DFT results

Calculations on YRhBC (space group P4/nmm, tetragonal) with r²SCAN yield a DOS at the Fermi level of 0.36 per eV per atom.
Calculations on Ce2YRu2 (space group C2/c) with r²SCAN yield a DOS at the Fermi level of 1.07 per eV per atom.
With r2SCAN+rVV10, we obtain for Pu3Sb (space group Pm-3m, cubic) a DOS at the Fermi level of 3.00 per eV per atom.
Calculations on La2Pd6Ge3 (space group P-62m, hexagonal) with r²SCAN yield a DOS at the Fermi level of 0.61 per eV per atom.
Calculations on TiPt12In3 (space group P4/mmm, tetragonal) with r²SCAN yield a DOS at the Fermi level of 0.68 per eV per atom.
Calculations on AgAuBi (space group F-43m, cubic) with r²SCAN yield a DOS at the Fermi level of 0.32 per eV per atom.
Calculations on Mg5Ni2Ga12 (space group Cmmm) with r²SCAN yield a DOS at the Fermi level of 0.30 per eV per atom.
Calculations on AgIn (space group P-6m2) with r²SCAN yield a DOS at the Fermi level of 0.27 per eV per atom.
With r²SCAN, we obtain for CuZrVS4 (space group Imma, orthorhombic) a DOS at the Fermi level of 0.32 per eV per atom.
With r²SCAN, we obtain for Y2Rh5ZnB2 (space group P4/mbm, tetragonal) a DOS at the Fermi level of 0.41 per eV per atom.
Calculations on BaSr5Bi4 (space group C2/m, monoclinic) with r2SCAN+rVV10 yield a DOS at the Fermi level of 0.030 per eV per atom.
With r²SCAN, we obtain for SrCrN2 (space group Cmce, orthorhombic) a DOS at the Fermi level of 0.14 per eV per atom.